First-principles data

SiClOC(CH3)(CHC(CH3)(O)) adsorbed on Si-terminated IrSi(011) (axes b < a < c)
functional: rev-vdW-DF2
Si-Cl bond length of the adsorbed species: 2.10 Å